DFT (r2SCAN) gives Mg₂CuAuAs₂ (Pm, monoclinic) a ΔH_f of -0.4 eV atom⁻¹.

r2SCAN+rVV10 gives KSrSbS₄ (P2₁/m, monoclinic) a ΔH_f of -1.2 eV atom⁻¹.

DFT (r2SCAN) gives Hf₂Zn₃Al (P6₃/mmc, hexagonal) a ΔH_f of -0.4 eV atom⁻¹.

r2SCAN+U predicts that Zn₅Co₁₉O₃₂ (R3m, rhombohedral) has a ΔH_f of -1.4 eV atom⁻¹.

r2SCAN+rVV10 gives RbAgPu₂S₄ (Cmcm, orthorhombic) a ΔH_f of -1.7 eV atom⁻¹.

DFT (r2SCAN) gives NbVCo₆ (R3m, rhombohedral) a ΔH_f of 0.0 eV atom⁻¹.

r2SCAN+rVV10 gives Ca3PBr3 (I4132) a ΔH_f of -2.1 eV atom⁻¹.

DFT (r2SCAN) gives Ca₃Ir₂Al₂ (Pbcm, orthorhombic) a ΔH_f of -0.6 eV atom⁻¹.

DFT (r2SCAN) gives Cu₅Ge (Cmmm, orthorhombic) a ΔH_f of 0.0 eV atom⁻¹.

DFT (r2SCAN) gives Rh₂SnBi (P2₁/c, monoclinic) a ΔH_f of -0.4 eV atom⁻¹.

r2SCAN+rVV10 gives Y₂InS (R3m, rhombohedral) a ΔH_f of -1.4 eV atom⁻¹.

DFT (r2SCAN) predicts that HfCoIr (Imma) has a ΔH_f of -0.6 eV atom⁻¹.

DFT (r2SCAN) gives RhPt6Cu5 (Immm) a ΔH_f of -0.1 eV atom⁻¹.

DFT (r2SCAN) gives Ac₃PdO₆ (P-1, triclinic) a ΔH_f of -2.9 eV atom⁻¹.

r2SCAN+rVV10 gives Cs₄RbK₃H₈ (R-3m, rhombohedral) a ΔH_f of -0.3 eV atom⁻¹.

DFT (r2SCAN) gives AlSnO₃ (P-31m, trigonal) a ΔH_f of -2.4 eV atom⁻¹.

r2SCAN+U gives AgNiCo₂F₈ (Cmmm, orthorhombic) a ΔH_f of -2.1 eV atom⁻¹.

DFT (r2SCAN) predicts that YCo₄Sn₄Ge₂ (I-42m, tetragonal) has a ΔH_f of -0.2 eV atom⁻¹.

r2SCAN+U+rVV10 predicts that VIBr₃ (Pmn2₁, orthorhombic) has a ΔH_f of -0.7 eV atom⁻¹.

r2SCAN+rVV10 predicts that C6H16Br4Cu2N2 (P21/c) has a ΔH_f of -0.3 eV atom⁻¹.

DFT (r2SCAN) gives MgPdSn₂ (P2₁/m, monoclinic) a ΔH_f of -0.3 eV atom⁻¹.

DFT (r2SCAN) predicts that AmPt₆B₂ (P6/mmm, hexagonal) has a ΔH_f of -0.6 eV atom⁻¹.

DFT (r2SCAN) gives Sr₃Al₂SnO₉ (P-3m1, trigonal) a ΔH_f of -2.7 eV atom⁻¹.

r2SCAN+rVV10 predicts that Sm₂Te₃ (samarium(III) telluride) (Pnma, orthorhombic) has a ΔH_f of -1.7 eV atom⁻¹.

DFT (r2SCAN) predicts that Y₅NiSe₄ (I4/m, tetragonal) has a ΔH_f of -1.7 eV atom⁻¹.

r2SCAN+U+rVV10 gives NiFe₂Br₈ (C2/m, monoclinic) a ΔH_f of -0.6 eV atom⁻¹.

DFT (r2SCAN) predicts that Ti₃GaAl₂ (Cmmm, orthorhombic) has a ΔH_f of -0.5 eV atom⁻¹.

r2SCAN+U gives GaCr₂O₆ (P4₂/mnm, tetragonal) a ΔH_f of -1.9 eV atom⁻¹.

r2SCAN+rVV10 gives PbBi₂Po₂S₂ (R-3m, rhombohedral) a ΔH_f of -0.4 eV atom⁻¹.

DFT (r2SCAN) predicts that La₅Ru₂Au (I4/mcm, tetragonal) has a ΔH_f of -0.5 eV atom⁻¹.

DFT (r2SCAN) gives AgRhSnS₃ (Cmcm, orthorhombic) a ΔH_f of -0.4 eV atom⁻¹.

r2SCAN+rVV10 predicts that C₆H₆N₂O₄S (P2₁, monoclinic) has a ΔH_f of -0.3 eV atom⁻¹.